DFT results

Within r²SCAN, ordered CdAl₀.₅Ga₁.₅S₄ (C2) is found to have an energy of mixing from CdGa2S4 and CdAl2S4 in the I-4 structure of 0.586 meV/atom.